Computed values

r2SCAN+U predicts that MgV4O10 (P-1) has a m_e* of 12.00 m₀.
r2SCAN+U gives CaCoPoO₅ (C2/c) a m_e* of 0.50 m₀.
r2SCAN+rVV10 predicts that C₁₃H₁₀CrO₅S (P-1) has a m_e* of 11.00 m₀.
DFT (r2SCAN) gives cerium cobalt hydride (CeCoH₆) (R-3m) a m_e* of 0.93 m₀.
DFT (r2SCAN) gives dysprosium oxysulfate (Dy₂O₂(SO₄)) (C2/c) a m_e* of 1.10 m₀.
DFT (r2SCAN) predicts that GdLuV2O8 (I-4m2) has a m_e* of 1.20 m₀.
r2SCAN+rVV10 predicts that cesium rubidium copper chloride (CsRb₂CuCl₅) (Ibam) has a m_e* of 48.00 m₀.
DFT (r2SCAN) gives strontium bismuth rhodium oxide (Sr₃BiRhO₆) (R-3c) a m_e* of 5.30 m₀.
DFT (r2SCAN) gives CsK3Au2H6 (P-3m1) a m_e* of 0.81 m₀.
r2SCAN+rVV10 gives strontium arsenide (Sr₃As₁₄) (P2₁/c) a m_e* of 0.69 m₀.
r2SCAN+U+rVV10 predicts that thallium calcium titanium chloride (TlCaTiCl₆) (C2/c) has a m_e* of 6.50 m₀.
r2SCAN+rVV10 gives CsPH2 (Imm2) a m_e* of 0.63 m₀.
r2SCAN+rVV10 gives C₆H₆Cl₂KNO₃S (P2₁/c) a m_e* of 3.50 m₀.
r2SCAN+rVV10 gives wurtzite aluminum antimonide (P6₃mc) a m_e* of 0.30 m₀. In the lab, AlSb (F-43m) shows an electron mass of 0.3 m_e (approximate).
r2SCAN+rVV10 predicts that C₁₀H₁₄N₂O₄ (P-1) has a m_e* of 2.10 m₀.
DFT (r2SCAN) gives InAlO3 (P63/mmc) a m_e* of 0.30 m₀.
DFT (r2SCAN) predicts that cesium lithium molybdenum oxide (CsLiMo₃O₁₀) (Pnma) has a m_e* of 2.40 m₀.
DFT (r2SCAN) predicts that K3ErV2O8 (P-3m1) has a m_e* of 1.80 m₀.
r2SCAN+rVV10 predicts that Gd₃BiO₄Br₄ (Amm2) has a m_e* of 11.00 m₀.
DFT (r2SCAN) predicts that lead titanium oxide (PbTi₃O₇) (P2₁/m) has a m_e* of 3.10 m₀.
r2SCAN+rVV10 gives Ca₂PBr (R-3m) a m_e* of 0.48 m₀.
r2SCAN+rVV10 gives barium manganese zirconium selenide (Ba₂MnZrSe₅) (Cmc2₁) a m_e* of 0.59 m₀.
r2SCAN+rVV10 gives tin disulfide (SnS₂) (R-3m) a m_e* of 0.41 m₀.
r2SCAN+rVV10 gives C₁₂H₈Cl₃NO₂S (P-1) a m_e* of 5.40 m₀.